DFT results

* ZrTiNi2Ge4 (space group P4mm), at 10 GPa: PBEsol+DMFT largest lasting moment of a d shell in the paramagnet 0.151 μB, largest instantaneous moment of a d shell 1.625 μB, mass enhancement of the quasiparticles 1.220
* ordered AgInSe$_{0.5}$Te$_{1.5}$ (space group No. 5): PET-OMAD-S (machine-learned potential) shear modulus (Hill average) 13.81 GPa, Young's modulus (Hill average) 37.44 GPa, Poisson's ratio (Hill average) 0.355, longitudinal speed of sound in a polycrystal 3.214 km/s, transverse speed of sound in a polycrystal 1.522 km/s, elastic Debye temperature 161.3 K
* WC-type RuB, +2.4% biaxial strain in the (11-20) plane: r2SCAN volume 10.4 Å³/atom
* tantalum zirconium vanadium nitride (Ta$_2$Zr$_3$VN$_6$) (space group No. 187): PBEsol density of states within about 0.4 eV of the Fermi level 0.404 states/eV per atom, shear modulus (Hill average) 146.1 GPa, Young's modulus (Hill average) 376.9 GPa, elastic constant C11 532.9 GPa, elastic constant C12 163.4 GPa, elastic constant C13 181.6 GPa
* PbGe$_3$Si (space group No. 44), on the lattice of SnGe3Si: r2SCAN (remark: without LO-TO splitting) highest zone-center phonon 447 cm-1
* vanadium niobium molybdenum phosphide (VNbMoP$_3$) (space group No. 146), +1.6% biaxial strain in the (0001) plane: HSE06 lowest optical phonon at the zone centre (negative if imaginary) 204.7 cm⁻¹
* potassium lithium vanadium oxide (KLi$_2$VO$_4$) (space group No. 121): r2SCAN lowest optical phonon at the zone centre (negative if imaginary) 158.4 cm⁻¹, mean electronic relative permittivity 3.043, long-wavelength refractive index (mean over directions) 1.744, birefringence (extraordinary less ordinary index) 0.038
* BaZn$_2$GeGa (space group No. 107): SevenNet-0 (machine-learned potential) elastic constant C44 12.28 GPa, Poisson's ratio (Hill average) 0.381, longitudinal speed of sound in a polycrystal 3.139 km/s, transverse speed of sound in a polycrystal 1.376 km/s, elastic Debye temperature 163.8 K
* Mg-Sc-Au compound Mg$_2$ScAu (space group No. 99): PBEsol resistivity at 300 K 17.6 μΩ cm
* sodium platinum selenide (Na$_2$PtSe$_2$) (space group No. 36), +2.4% uniaxial strain along [010], other dimensions held: PBEsol (remark: without LO-TO splitting) highest zone-center phonon 222 cm-1
* strontium lead telluride (SrPb$_5$Te$_6$) (space group No. 12): PBEsol volume 34.0 Å³/atom
* yttrium indium selenide (YInSe$_2$) (space group No. 160): r2SCAN formation energy -1.50 eV/atom
* ordered Zn$_{0.25}$Mg$_{0.75}$Se$_{0.25}$Te$_{0.5}$S$_{0.25}$ (space group No. 6): PBEsol longitudinal speed of sound in a polycrystal 4.183 km/s, transverse speed of sound in a polycrystal 2.039 km/s, elastic Debye temperature 226.5 K
* Ru-Rh compound Ru$_2$Rh (space group No. 194): r2SCAN volume 13.6 Å³/atom
* GeSiO4 (space group P2/c): B1WC calculated band gap 5.13 eV
* Ca3Mg2Cu2P4 (space group P-3m1): PBEsol formation energy -0.92 eV/atom
* Co-Mn compound CoMn (space group No. 221): r²SCAN+SOC magnetic moment 2.03 μB/atom
* ordered TiSn$_{0.5}$Ge$_{0.5}$O$_4$ (space group No. 65): PBEsol bulk modulus 215 GPa
* cadmium magnesium zinc selenide (Cd$_2$Mg$_3$ZnSe$_6$) (space group No. 1): HSE06 bulk modulus 51 GPa
* AgAuIn4 (space group P4/mmm): r2SCAN resistivity at 300 K 8.8 μΩ cm
* BiSnSbTe$_4$ (space group No. 160): rVV10 (remark: doubtful: the gap is so narrow that the bands may be inverted) hole mass (harmonic mean over directions) 0.075 m_e
* PrAgO (space group P4/nmm): PBEsol volume 19.0 Å³/atom
* cobalt aluminum germanide (Co$_3$Al$_2$Ge$_2$) (space group No. 71), +1% biaxial strain in the (100) plane: CHGNet 0.3.0 (machine-learned potential) volume 13.1 Å³/atom
* strontium manganese antimonide (SrMn$_2$Sb$_2$) (space group No. 164), +2% biaxial strain in the (0001) plane: AM05 (remark: not the ground state) density of states within about 0.2 eV of the Fermi level 1.328 states/eV per atom, spin polarisation near the Fermi level -52.97 %, largest spin moment on one atom 3.420 μB